First-principles data

Formula  Case  Functional  Remark  log10(k∞/cm³ molecule⁻¹ s⁻¹) at 100 °C  log10(k∞/cm³ molecule⁻¹ s⁻¹) at 200 °C  log10(k∞/cm³ molecule⁻¹ s⁻¹) at 300 °C  log10(k∞/cm³ molecule⁻¹ s⁻¹) at 400 °C
the gas-phase protolysis SiH2Cl2 + CH3CH(CH3)OH → SiHCl2OCH(CH3)2 + H2  -  transition-state theory with Eckart tunneling on CCSD(T)//ωB97X-D3(BJ)  the same calculation in ωB97M-V missed its lab check on rates  -30.6  -27.5  -25.4  -23.9
vapor-phase conversion of MoCl5 to Mo((CH3)3CNH)Cl4 by protonolysis with (CH3)3CNH2 (byproduct HCl)  -  transition-state theory with Eckart tunneling on PW6B95-D3(BJ)//ωB97X-D3(BJ)  the same calculation in ωB97M-V missed its lab check on rates  -18.2  -17.7  -17.3  -17.0
gas-phase silylation reaction SiCl4 + SiH4 → SiH3SiCl3 + HCl  -  transition-state theory with Eckart tunneling on PBE0-D3(BJ)//ωB97X-D3(BJ)  not checked against measurements  -46.3  -39.2  -34.4  -31.1
gas-phase ligand exchange MoO2(acac)2 + AlH3 → MoH(O)2(acac) + AlH2(acac)  acac: acetylacetonate  transition-state theory with Eckart tunneling on r2SCAN-D4//ωB97X-D3(BJ)  not checked against measurements; in ωB97M-V at 300 °C it's limited by collisions, so only an upper bound; overstated, as the saddle lies below the reactants; a second search found a slower path, over a saddle  -9.4  -9.3  -9.3  -9.5
H + NbF5 → HF + NbF4 (abstraction, gas phase)  -  transition-state theory with Eckart tunneling on ωB97M-V//ωB97X-D3(BJ)  not checked against measurements  -19.3  -17.5  -16.2  -15.4
gas-phase oxidative addition of Si2H6 to Mo(CO)5 to form Mo(SiH3)2(CO)5  -  transition-state theory with Eckart tunneling on PW6B95-D3(BJ)//ωB97X-D3(BJ) (ωB97X-V for some structures)  the same calculation in ωB97M-V missed its lab check on rates; overstated, as the saddle lies below the reactants; may be far slower at low pressure  -11.6  -12.2  -12.5  -12.7
the gas-phase abstraction Ru(cymene)(tmm) + OH → Ru(cyclo[C(CH(CH3)2)CHCHC(CH2)CHCH])(tmm) + H2O  cymene: p-cymene, tmm: trimethylenemethane  transition-state theory with Eckart tunneling on PW6B95-D3(BJ)//ωB97X-D3(BJ)  not checked against measurements; overstated, as the saddle lies below the reactants  -9.3  -9.6  -10.2  -10.6
Ta((CH3)3CN)(N(CH3)2)3 + CH3OH → Ta((CH3)3CNH)(N(CH3)2)3(CH3O) addition channel in the gas phase  -  transition-state theory with Eckart tunneling on PW6B95-D3(BJ)//ωB97X-D3(BJ)  not checked against measurements; may be far slower at low pressure  -16.1  -15.8  -15.6  -15.4